Computed values

[r2SCAN+rVV10] PtSSe-on-GaS bilayer, AbbA CaB stacked, with the PtSSe layer ordered S-Pt-Se upward, sites lettered from the bottom, anions in capitals, strained to a common lattice (remark: not checked against measurements): energy difference from the AbbA BcA-stacked bilayer = 2.56 meV per unit cell, interlayer distance between facing atomic planes = 3.055 Å, potential step ΔV (upper minus lower vacuum) = 620.2 mV, interlayer C-mode frequency (rigid-layer approximation) = 16.6 cm⁻¹, LB mode frequency (rigid-layer approximation) = 28.9 cm⁻¹, transferred electron density Δn (bottom layer → top layer) = 3.04 ×10¹² cm⁻²